CdI2-type RhTe2: calculated and measured properties

### Lattice constant c
| source | value | notes |
|---|---|---|
| GGA-PBEsol | 5.296 Å | calculated |
| rVV10 | 5.554 Å | calculated |
| GGA-PBE | 5.471 Å | calculated |
| PBE+D3(BJ) | 5.265 Å | calculated |
| rev-vdW-DF2 | 5.409 Å | calculated |
| experiment | 5.41 Å | CdI2 type, high-temperature form |

### Density
| source | value | notes |
|---|---|---|
| r²SCAN | 8.02 g/cm³ | calculated |
| PBE+D3(BJ) | 8.53 g/cm³ | calculated |
| rev-vdW-DF2 | 8.2 g/cm³ | calculated |
| vdW-DF-cx | 8.4 g/cm³ | calculated |
| optB86b-vdW | 8.22 g/cm³ | calculated |
| rVV10 | 7.758 g/cm³ | calculated |
| r2SCAN+rVV10 | 8.26 g/cm³ | calculated |
| r2SCAN+D4 | 8.24 g/cm³ | calculated |
| GGA-PBE | 7.993 g/cm³ | calculated |
| vdW-DF3-opt2 | 8.25 g/cm³ | calculated |
| GGA-PBEsol | 8.487 g/cm³ | calculated |
| experiment | 8.26 g/cm³ | X-ray density |

### Lattice constant a
| source | value | notes |
|---|---|---|
| rev-vdW-DF2 | 3.932 Å | calculated |
| PBE+D3(BJ) | 3.91 Å | calculated |
| GGA-PBEsol | 3.907 Å | calculated |
| GGA-PBE | 3.958 Å | calculated |
| rVV10 | 3.992 Å | calculated |
| experiment | 3.92 Å | CdI2 type, high-temperature form, quenched from 1200 C, X-ray diffraction |